Computed values

According to SevenNet-0 (machine-learned potential), Sn4SSe2Te [Cmmm] has a G_Hill of 19.62 GPa, an isotropic Young's modulus in the Voigt–Reuss–Hill (VRH) scheme of 51.19 GPa, a Poisson's ratio (Voigt–Reuss–Hill average) of 0.304, a polycrystalline P-wave velocity of 3.458 km s⁻¹, a speed of sound (shear waves, polycrystal) of 1.834 km s⁻¹ and an elastic-constant Debye temperature TD of 200.5 K.

According to PET-OMat-S (machine-learned potential), InGaNAs [Pmc2₁] has a G_Hill of 36.28 GPa, an isotropic Young's modulus in the Voigt–Reuss–Hill (VRH) scheme of 94.88 GPa, a Poisson's ratio (Voigt–Reuss–Hill average) of 0.307, a Vickers hardness (empirical model) of 5.478 GPa, a polycrystalline P-wave velocity of 4.722 km s⁻¹ and a speed of sound (shear waves, polycrystal) of 2.489 km s⁻¹.